## Ge2SnSiO8 in Pm, -1% biaxial strain in the (001) plane
HSE06@PBE results
theoretical band gap: 3.75 eV